DFT results

| crystal | symmetry | system | theory | remark | result |
|---|---|---|---|---|---|
| Sc7Y | #225 | - | PBEsol | - | near-Fermi-level density of states (DOS, window half-width ≈ 0.4 eV) 1.760 states/eV per atom |
| CdAuCs2O | #2 | - | GAM | - | near-Fermi-level density of states (DOS, window half-width ≈ 0.4 eV) 0.204 states/eV per atom |
| NiAl8 | I4/mmm | Si substituting for Al (next to 11 Al and 1 Ni), 1 in 24 | r2SCAN | - | near-Fermi-level density of states (DOS, window half-width ≈ 0.4 eV) 0.374 states/eV per atom |
| As2PS6 | #162 | - | HSE06+D3(BJ) | - | near-Fermi-level density of states (DOS, window half-width ≈ 0.4 eV) 0.211 states/eV per atom |
| Zr3Ni2Ge4 | #12 | - | HSE06 | - | near-Fermi-level density of states (DOS, window half-width ≈ 0.4 eV) 0.355 states/eV per atom |
| Fe3CoSi4 | R3 | neutral C interstitial, 32-atom cell | LDA | - | near-Fermi-level density of states (DOS, window half-width ≈ 0.4 eV) 0.699 states/eV per atom; spin polarization around the Fermi energy -13.33 %; total spin magnetic moment of the cell 6.804 Bohr magnetons; maximum local spin moment 0.528 Bohr magnetons |
| CoPtNiSi6 | P3m1 | neutral Ni vacancy, 36-atom cell | HSE06 | - | near-Fermi-level density of states (DOS, window half-width ≈ 0.4 eV) 0.179 states/eV per atom |
| Ga2La6NO | #139 | - | mTASK | - | near-Fermi-level density of states (DOS, window half-width ≈ 0.4 eV) 0.409 states/eV per atom |
| Sn2Co | #140 | Sb on the Sn site (SbSn), substitution level 1/16 | r2SCAN+rVV10 | - | near-Fermi-level density of states (DOS, window half-width ≈ 0.4 eV) 0.476 states/eV per atom |
| Sn2LaBa3O9 | #164 | Ga on the Sn site (GaSn), substitution level 1/4 | PBEsol | - | near-Fermi-level density of states (DOS, window half-width ≈ 0.4 eV) 0.699 states/eV per atom |
| SnSi5C3Ge3 | #25 | B on the C site (BC) (site 1 of 3), substitution level 1/12 | GFN1-xTB (tight binding) | - | near-Fermi-level density of states (DOS, window half-width ≈ 0.4 eV) 0.152 states/eV per atom |
| A15 PtMo3 | - | Pd on the Mo site (PdMo), 8.33% Pd-doped | HSE06 | doubtful | near-Fermi-level density of states (DOS, window half-width ≈ 0.4 eV) 0.612 states/eV per atom |
| Y5SbSe4 | C2/m | Cl substituting for Se (site 2 of 2), 1 in 20 | r2SCAN | - | near-Fermi-level density of states (DOS, window half-width ≈ 0.4 eV) 0.476 states/eV per atom |
| AuSr6N | #12 | neutral Sr-site vacancy (VSr) (9-fold site), 32 atoms/cell | PBEsol | - | near-Fermi-level density of states (DOS, window half-width ≈ 0.4 eV) 0.795 states/eV per atom |
| Ir7Ta | #225 | neutral H interstitial (H_i), 32 atoms/cell | r2SCAN | - | near-Fermi-level density of states (DOS, window half-width ≈ 0.4 eV) 0.679 states/eV per atom |
| Nb7BaO9 | #123 | Bi on the Nb site (BiNb) (site 3 of 3), substitution level 1/14 | HSE12s | - | near-Fermi-level density of states (DOS, window half-width ≈ 0.4 eV) 0.173 states/eV per atom |
| ZnSc3O | #176 | N on the O site (NO), substitution level 1/6 | r2SCAN | - | near-Fermi-level density of states (DOS, window half-width ≈ 0.4 eV) 0.754 states/eV per atom |
| Rh5V3 | #38 | neutral Rh-site vacancy (v_Rh) (site 2 of 3), 32 atoms/cell | PBEsol | - | near-Fermi-level density of states (DOS, window half-width ≈ 0.4 eV) 1.060 states/eV per atom; spin polarization around the Fermi energy 0.12 %; total spin magnetic moment of the cell 0.283 Bohr magnetons; maximum local spin moment 0.327 Bohr magnetons |
| WCoGe2Si2 | P4/mmm | Ga substituting for Si, 25% Ga | LAK | - | near-Fermi-level density of states (DOS, window half-width ≈ 0.4 eV) 0.214 states/eV per atom |
| Ru3PuC | #221 | - | vdW-DF2 | - | near-Fermi-level density of states (DOS, window half-width ≈ 0.4 eV) 1.282 states/eV per atom; spin polarization around the Fermi energy 65.31 %; maximum local spin moment 4.404 Bohr magnetons |
| YLaSbTe | #160 | neutral Sb-site vacancy (VSb), 28 atoms/cell | HSE06 | - | near-Fermi-level density of states (DOS, window half-width ≈ 0.4 eV) 0.408 states/eV per atom |
| PtCaSi | #62 | - | PBEsol | - | near-Fermi-level density of states (DOS, window half-width ≈ 0.4 eV) 0.439 states/eV per atom |
| Zn4MgSr2Si3 | #115 | neutral Sr-site vacancy (VSr), 30 atoms/cell | r2SCAN | - | near-Fermi-level density of states (DOS, window half-width ≈ 0.4 eV) 0.280 states/eV per atom |
| VTe2 | P-3m1 | - | LDA | - | near-Fermi-level density of states (DOS, window half-width ≈ 0.4 eV) 0.982 states/eV per atom; spin polarization around the Fermi energy 44.69 %; maximum local spin moment 1.126 Bohr magnetons |
| Sc2SbTe | #123 | S on the Te site (STe), substitution level 1/8 | r2SCAN+SOC | doubtful | near-Fermi-level density of states (DOS, window half-width ≈ 0.4 eV) 0.467 states/eV per atom |
| ZnAgCr4Te8 | #216 | - | WC | - | near-Fermi-level density of states (DOS, window half-width ≈ 0.4 eV) 0.298 states/eV per atom; spin polarization around the Fermi energy 40.55 %; maximum local spin moment 3.318 Bohr magnetons |
| Mo2Ta2CN | #164 | - | vdW-DF3-opt1 | - | near-Fermi-level density of states (DOS, window half-width ≈ 0.4 eV) 0.558 states/eV per atom |
| BiSn5Sb4 | #69 | In on the Sn site (InSn) (next to 1 Bi and 5 Sb), substitution level 1/15 | SG4 | - | near-Fermi-level density of states (DOS, window half-width ≈ 0.4 eV) 0.521 states/eV per atom |
| PbMg4Ba4Ge3 | #107 | - | HSE06 | - | near-Fermi-level density of states (DOS, window half-width ≈ 0.4 eV) 0.088 states/eV per atom; formation energy referenced to the P4/nmm phases of BaMgPb and BaMgGe 13.54 meV atom⁻¹ |
| InAu3Sb2 | #63 | - | r2SCAN | - | near-Fermi-level density of states (DOS, window half-width ≈ 0.4 eV) 0.357 states/eV per atom |
| Zr6NO | #163 | - | r2SCAN+D3(BJ)-ATM | - | near-Fermi-level density of states (DOS, window half-width ≈ 0.4 eV) 0.620 states/eV per atom |
| Cu2HgSnS2Te2 | Fmm2 | Zn substituting for Hg, 1 in 4 | r2SCAN | - | near-Fermi-level density of states (DOS, window half-width ≈ 0.4 eV) 0.145 states/eV per atom |